{"formula": "In/Ta co-doped tetragonal ZrO₂ (P42/nmc) with 12.5% In and 12.5% Ta on the cation sites", "case": "zero pressure, one Zr₂₄In₄Ta₄O₆₄ SQS", "xc": "HSE06 on r2SCAN+rVV10 geometries", "remark": "the same calculation in r2SCAN+rVV10 missed its lab check", "energy relative to the polar Pca21 phase [meV per formula unit]": 26.0}
{"formula": "Zr:HfO₂ in the non-polar Pbcn phase, 75% Zr on cation sites", "case": "zero pressure, one Zr₂₄Hf₈O₆₄ SQS", "xc": "DFT-PBEsol", "remark": "not checked against measurements", "energy relative to the polar Pca21 phase [meV per formula unit]": 96.5}
{"formula": "Hf₀.₅Zr₀.₅O₂ in the monoclinic P21/c phase with cation-site fractions of 3.12% Y and 3.12% Sc and a compensating O-site vacancy fraction of 1.56%", "case": "zero pressure, one Hf₁₅Zr₁₅YScO₆₃ SQS", "xc": "DFT (LDA)", "remark": "not checked against measurements", "energy relative to the polar Pca21 phase [meV per formula unit]": -38.3}
{"formula": "Ca-doped m-HfO₂ (P21/c), 9.38 cat% Ca, with 4.69% compensating O vacancies", "case": "zero pressure, one Hf₂₉Ca₃O₆₁ SQS", "xc": "HSE06 on r2SCAN+rVV10 geometries", "remark": "not checked against measurements; the polar phase is strongly distorted; a more distorted form of the stress-free polar phase is lower", "energy relative to the polar Pca21 phase [meV per formula unit]": -28.6}